{"formula": "Ge0.34Te0.15Se0.51 glass", "xc": "r²SCAN+rVV10", "remark": "a learned potential made the glass", "vibrational specific heat (harmonic, T = 500 K) [kJ/(kg K)]": 0.291, "vibrational specific heat (harmonic, T = 600 K) [kJ/(kg K)]": 0.293}